Computed values

hybrid DFT (HSE06) run on Al1 La5 Te4 (#87) finished: calculated Eg^SOC = 0.00 eV
r2SCAN+U run on Cl6 Cs2 Pu1 Sr1 (#59) finished: energy above hull (E_hull) = 17 meV per atom, ρ_calc = 3.69 g/cc